Simulation summary

Within harmonic transition-state theory on rev-vdW-DF2, the reaction Ni(EtCp)2* → Ni(cyclo[C(CHCH3)CHCHCHCH])(EtCp)* + H* on Ni/Si-terminated NiSi(111) precovered with 3.9 CH3 per nm² (1.54 nm² cell) (remark: this method missed its lab check on clean surfaces' barriers; may be too fast, as any rise to the separated fragments isn't counted) is found to have a log10 of the forward rate constant in s⁻¹ (200 °C) of 4.6, a log10 of the forward rate constant in s⁻¹ (300 °C) of 6.2 and a log10 of the forward rate constant in s⁻¹ (400 °C) of 7.3.

the reaction Ti(N(CH3)2)3(Cp)* → Ti(CH3NCH2)(N(CH3)2)2(Cp)* + H* on Si-terminated C49-TiSi2(021) (axes a < c < b) was studied in harmonic transition-state theory on rev-vdW-DF2 (remark: this method missed its lab check on barriers), where its log10 of the forward rate constant in s⁻¹ (200 °C) equals 6.8, its log10 of the forward rate constant in s⁻¹ (300 °C) equals 8.2, its log10 of the forward rate constant in s⁻¹ (400 °C) equals 9.2, its log10 of the backward rate constant in s⁻¹ (300 °C, per site at unit coverages) equals 5.3 and its log10 of the reaction probability per collision from the gas (300 °C) equals -2.6.

the surface reaction RhCl(PF3)2(ads) → RhCl(PF3)(ads) + PF3(ads) on NH-covered Rh(211) (7.9 NH per nm²) (1.78 nm² cell) was studied in harmonic transition-state theory on RPBE//rev-vdW-DF2 (remark: an adsorbed state may be short-lived; it may split as it lands; the saddle has no imaginary mode on a rigid slab; may be too fast, as any rise to the separated fragments isn't counted), where its log10 of the forward rate constant in s⁻¹ (200 °C) equals -0.1, its log10 of the forward rate constant in s⁻¹ (300 °C) equals 1.9 and its log10 of the forward rate constant in s⁻¹ (400 °C) equals 3.3.

the reaction cyclo[CH(O)CHCHCH2CHCH]* + O* → cyclo[CH(O)CHCHCHCHCH]* + OH* on Ir(100) was studied in harmonic transition-state theory on RPBE//rev-vdW-DF2, where its log10 of the forward rate constant in s⁻¹ (200 °C, per site at unit coverages) equals 3.2, its log10 of the forward rate constant in s⁻¹ (300 °C, per site at unit coverages) equals 5.0, its log10 of the forward rate constant in s⁻¹ (400 °C, per site at unit coverages) equals 6.2 and its log10 of the backward rate constant in s⁻¹ (300 °C, per site at unit coverages) equals 1.7.